a Pb<sub>2</sub>STe(11-20) slab (space group R3m, #160) (film thickness 6.4 Å) was studied in GGA-PBEsol, where its ionization potential equals 4.61 eV. Within GGA-PBEsol, BaSrH<sub>2</sub>Br<sub>4</sub> (space group Pm, #6) is found to have a bulk modulus B of 21 GPa. Within r²SCAN, substitutional Mo on the vanadium site (Mo<sub>V</sub>) (site 2 of 2) in WV<sub>2</sub>IrO<sub>8</sub> (space group Imm2, #44) (1-in-6 replacement) is found to have a ΔE<sub>sub</sub> of 2.14 eV. Within WC, the (100) surface of Y3PSb2 (space group I4/mmm) (4.2 Å film) is found to have an EA of 3.53 eV. A two-dimensional (2D) nanosheet of MgV<sub>2</sub>O<sub>2</sub>F<sub>8</sub> (space group C2/m, #12) (N = 2 layers) was studied in r2SCAN+D3(BJ), where its cleaving energy equals 0.17 J/m^2. the (010) monoclinic BaCaC2O6 surface (space group P21/m) (7.8 Å thick film) was studied in HISS, where its calculated band gap E<sub>g</sub> equals 6.33 eV. BeZnS<sub>2</sub> (space group Pmn2<sub>1</sub>, #31) was studied in HSE12s (remark: doubtful), where its hole effective mass (harmonic mean over directions) equals 0.540 mₑ. Within GGA-PBEsol, Ti substituting for Sc in Sc4Zr (space group C2/m) (1 in 24) is found to have a ΔE<sub>sub</sub> of 0.28 eV. Within HSE, an Ir<sub>3</sub>Zn(1 0 0) slab (space group I4/mmm, #139) (film thickness 9.6 Å) is found to have a calculated band gap E<sub>g</sub> of 0.00 eV. Substitutional Sc on the Hf site (Sc<sub>Hf</sub>) in HfSi<sub>2</sub> (space group C2/c, #15) (1-in-10 replacement) was studied in HSE, where its ΔE<sub>sub</sub> equals -0.17 eV. Within GGA-PBEsol, substitutional Sr (Sr<sub>Ti</sub>) (11-fold site) in Ti (space group P6/mmm, #191) (1-in-36 replacement) is found to have a density of states within about 0.4 eV of the Fermi energy of 1.204 states/eV per atom. Within GGA-PBEsol, Zr<sub>2</sub>Nb<sub>2</sub>C<sub>3</sub> (space group C2/m, #12) is found to have a bulk modulus B of 211 GPa. Ba<sub>2</sub>Mg<sub>3</sub>Ag (space group R-3m, #166) was studied in r²SCAN, where its density of states within about 0.4 eV of the Fermi energy equals 0.821 states/eV per atom. CaBi<sub>2</sub>O<sub>4</sub> (space group C2/m, #12) was studied in SCAN (remark: doubtful: it includes the strain energy of another functional's geometry), where its E<sub>f</sub> equals -1.82 eV per atom. A neutral missing vanadium atom (Va<sub>V</sub>) (site 3 of 5) in V<sub>12</sub>Al<sub>3</sub>Ge (space group Pmmm, #47) (32 atoms/cell) was studied in r²SCAN, where its average displacement of first-nearest-neighbor atoms away from the defect site equals 0.037 Å and its maximum displacement of a host atom from its unrelaxed position equals 0.094 Å. Within r²SCAN, a LiUN<sub>2</sub>(0 0 1) slab (space group I4<sub>1</sub>/amd, #141) (film thickness 16.5 Å) is found to have a maximum atom-resolved spin moment of 1.095 μB. Substitutional Cd on the Ni site (Cd<sub>Ni</sub>) in Cu<sub>2</sub>NiAsS<sub>4</sub> (space group I-42m, #121) (1-in-4 replacement) was studied in GGA-PBEsol, where its density of states within about 0.4 eV of the Fermi energy equals 0.461 states/eV per atom. A neutral Zn-on-Zr antisite defect (Zn<sub>Zr</sub>) (next to 3 Sc, 12 Zn and 1 Zr) in ScZr<sub>3</sub>Zn<sub>8</sub> (space group P3m1, #156) (36 atoms/cell) was studied in HSE, where its density of states within about 0.4 eV of the Fermi energy equals 0.584 states/eV per atom. A neutral Zn-on-Pd antisite defect (Zn<sub>Pd</sub>) (next to 4 Pd, 4 Ti and 6 Zn) in TiPd<sub>2</sub>Zn<sub>3</sub> (space group P4mm, #99) (24 atoms/cell) was studied in HSE12s, where its density of states within about 0.4 eV of the Fermi energy equals 0.344 states/eV per atom, its spin polarization near the Fermi level equals 5.53 %, its M<sub>tot</sub> per cell equals 3.896 μB and its maximum atom-resolved spin moment equals 0.832 μB. Within LDA, a SnGeSeTe(0 1 0) slab (space group R3m, #160) (film thickness 6.3 Å) is found to have an ionization potential of 4.77 eV. Within LDA, In3PAs2 (space group P3m1) is found to have a calculated E<sub>LUMO</sub> − E<sub>HOMO</sub> of 0.000 eV. Within HSE, B2Al3N5 (space group Imm2) is found to have a calculated band gap E<sub>g</sub> of 4.34 eV. Within r2SCAN+SOC, an Ir<sub>2</sub>ZnGa(1 1 0) slab (space group P4/mmm, #123) (film thickness 6.4 Å) is found to have an E<sub>surf</sub> of 1.94 J/m^2. In<sub>5</sub>P<sub>4</sub>As (space group R-3m, #166) was studied in HISS, where its calculated band gap E<sub>g</sub> equals 0.00 eV. A (001) film of Mg2ZnO3 (about 13 Å thick ({100} on the underlying cubic axes), with Cu for the outermost Zn) was studied in BLYP, where its work function equals 5.19 eV. Ir2MgAl (space group P4/mmm) was studied in GGA-PBEsol, where its bulk modulus B equals 206 GPa. Within HSE, CdZn<sub>3</sub>S<sub>3</sub>Te (space group R3m, #160) is found to have a lattice parameter a of 8.112 Å and a c-axis length of 9.854 Å. The (111) surface of vacancy-ordered double perovskite Cs2HfBr6 (space group Fm-3m) (6.2 Å film) was studied in HSE, where its E<sub>surf</sub> equals 0.05 J/m^2. Pd4BiP (space group Cm) was studied in HISS (remark: doubtful: the cell and its end members may not have kept one structure), where its mixing energy relative to Pd<sub>2</sub>P and Pd<sub>2</sub>Bi in the Cmc21 structure equals 14.93 meV atom⁻¹. Within optB86b-vdW, a VNi<sub>2</sub>Al<sub>3</sub>(1 1 0) slab (space group P4/mmm, #123) (film thickness 7.8 Å) is found to have a density of states within about 0.2 eV of the Fermi energy of 0.666 states/eV per atom. Within TM, SrRhAs (space group P63/mmc) (remark: doubtful: it includes the strain energy of another functional's geometry) is found to have an E<sub>f</sub> of -0.76 eV per atom. Substitutional As on the W site (As<sub>W</sub>) in BaWO<sub>4</sub> (space group C2/c, #15) (1-in-4 replacement) was studied in r²SCAN, where its M<sub>tot</sub> per cell equals 1 μB and its maximum atom-resolved spin moment equals 0.208 μB.